Task: estimate the HSE06-D3(BJ)//r²SCAN+rVV10 result for the ligand transfer O* + PF5 → O-PF4* + F*, which hands F to a top Mo atom (originally bonded to 6 O) on pristine α-MoO3(010) (surface area of 1.29 nm² per cell) (remark: not checked against measurements; the slab may be too thin).
Answer: adsorption energy before reaction (negative if bound) -0.25 eV